Calculated properties

Crystal	Symmetry	System	Method	Remark	Semilocal electron affinity [eV]	Semilocal ionisation energy [eV]
TlInBr3(0 1 1) surface	P2_1/c, No. 14	-	r²SCAN+rVV10	-	3.38	6.45
beta-RbNdMo2O8(0 1 0) surface	-	-	r²SCAN+rVV10	4f levels left out	1.86	5.90
HfTi3O8(0 1 0) surface	P-1, No. 2	-	r²SCAN+rVV10	about 0.3 eV less on a face of like energy	4.80	7.63
TlIn2O3(OH)3(0 1 0) surface	Pmn2_1, No. 31	-	r²SCAN+rVV10	about 1.0 eV more on a face of like energy	4.13	5.88
SrPdF6(11-20) surface	R-3, No. 148	-	r²SCAN+rVV10	about 0.5 eV more on a face of like energy; a learned potential puts a cut that couldn't be used 0.23 J/m² lower	6.19	8.89
lanthanum oxyorthosilicate(2 0 -1) surface	C2/c, No. 15	-	r²SCAN	-	1.11	6.24
FrRbS	P63/mmc	(11-24) surface	r²SCAN+rVV10	-	0.04	2.68
Cs8Li5Cu3Te8(1 0 0) surface	Pm, No. 6	-	r²SCAN+rVV10	about 1.2 eV less on a face of like energy	1.07	2.70
Ag2SiTe2Se	Cmc21	(100) surface	r²SCAN+rVV10	-	4.07	4.90
silver orthovanadate(1 1 -1) surface	C2/c, No. 15	-	r²SCAN+rVV10	-	4.53	5.61
Nb3O7F(1 0 0) surface	Cmmm, No. 65	-	r²SCAN+rVV10	-	5.52	7.58
Cs3LiAg2TeS2(0 0 1) surface	P2_1/m, No. 11	-	r²SCAN+rVV10	-	-0.20	1.44